Calculated properties

Ca2PtGaN in No. 123; HSE12+SOC; average volume per atom 19 Å^3/atom
Hf6Nb2MoIn3 in No. 65; PET-OMat-S (machine-learned potential); lowest optical phonon frequency at Γ (imaginary shown as negative) 51.15 cm⁻¹
CuHg2GaTeS3 in No. 1; GGA-PBEsol; K_0 63 GPa
BaSrHfPtO6 in Cm; GGA-PBEsol (remark: doubtful); electron effective mass m* 0.46 mₑ
CuTaGe in No. 139; PET-OMat-S (machine-learned potential); lowest optical phonon frequency at Γ (imaginary shown as negative) 76.04 cm⁻¹
ordered Sc0.4In0.6N in No. 44; GGA-PBEsol; K_0 140 GPa
PoTeSe4 in No. 10; DFT-LDA; ΔE_f 0.0 eV/atom
HfPdNi2Ge2 in No. 99, +3% biaxial strain in (001), no Poisson relaxation; HISS+SOC; calculated band gap 0.0 eV
Ca3Mg3N4 in No. 5; r²SCAN+D4; average volume per atom 15 Å^3/atom
TiPtSi in No. 189; vdW-DF-cx (remark: doubtful: it includes the strain energy of another functional's geometry); E − E(Pnma) 44.71 meV atom⁻¹
ScAu2Si2 in I4/mmm; GGA-PBEsol; average volume per atom 17 Å^3/atom
LiBTiO4 in I-4; HSE; calculated band gap 5.6 eV
CaTaO3 in No. 127; N12; ΔE_f -2.8 eV/atom
GeTe3 in No. 123; GGA-PBEsol; average volume per atom 29 Å^3/atom
CrRh5 in No. 65; DFT-LDA; net magnetic moment μ 0.1 Bohr magnetons per atom
LaCu2BiO2S2 in P4mm; HSE; calculated band gap 1.4 eV
MgCuPtAl in F-43m; GGA-PBEsol; lowest optical phonon frequency at Γ (imaginary shown as negative) 104.8 cm⁻¹; e-ph coupling constant 0.378; conduction-electron mean free path at 300 K 15.01 nm
VMo2CrO6 in No. 146, P = 4 GPa; HSE12s; calculated band gap 0.0 eV
Nb6CN5 in No. 187; GGA-PBEsol; lowest optical phonon frequency at Γ (imaginary shown as negative) 93.31 cm⁻¹; phonon-limited in-plane resistivity ρ_ab at 300 K 17.66 μΩ-cm; ρ_c (phonon-limited, 300 K) 57.60 μΩ-cm; e-ph coupling constant 0.187; conduction-electron mean free path at 300 K 11.32 nm
Ag2AsS3 in No. 44; DFT-LDA; ΔE_f -0.2 eV/atom
Ba2ScO3F in No. 129; PET-OMat-S (machine-learned potential) (remark: without LO-TO splitting); highest Γ-point phonon frequency 578 cm⁻¹
Ru3Pt in No. 221; MS-B86bl; ΔE_f 0.0 eV/atom
KH2N in No. 11; evGW0@r²SCAN; calculated direct band gap 5.346 eV
Ti4Fe in No. 87, +1.6% biaxial strain parallel to (001); HSEsol; lowest optical phonon frequency at Γ (imaginary shown as negative) 40.88 cm⁻¹